Computed values

We ran vdW-DF3-opt1 on the (100) MgZn2Se3 surface [I-4m2, #119] (slab thickness = 8.1 Å) and found that its conduction band minimum below the vacuum level is 4.05 eV.
We ran r²SCAN on an arsenic-on-carbon substitution in a sheet of CoC4N2H4Cl2 (substitution level 1/8) (remark: doubtful: the run may have ended in a false, metastable or unconverged electronic or spin state) and found that its conduction band minimum below the vacuum level is 4.38 eV.
We ran HSEsol on a sheet of Hf5SSe9 [Cm] (1 layer) and found that its conduction band minimum below the vacuum level is 4.90 eV.
When the (100) MgCd2S2Se surface [Imm2, #44] (slab thickness = 8.3 Å) is calculated with HSE, the conduction band minimum below the vacuum level is 3.76 eV.
When the (001) AuInTe2 surface [I-42m, #121] (slab thickness = 20.7 Å) is calculated with optPBE-vdW (remark: doubtful: the cell may not be fully relaxed), the conduction band minimum below the vacuum level is 4.52 eV.
We ran WC on the (001) TlI3 surface [Pnma, #62] (slab thickness = 19.1 Å) and found that its conduction band minimum below the vacuum level is 4.21 eV.
When the (010) monoclinic La2MnNiO6 surface (slab thickness = 8.1 Å) is calculated with r2SCAN+rVV10, the conduction band minimum below the vacuum level is 4.56 eV.
When the (100) surface of In3Ga2P5 [I-4m2] (4.0 Å film) is calculated with sX-LDA, the conduction band minimum below the vacuum level is 3.91 eV.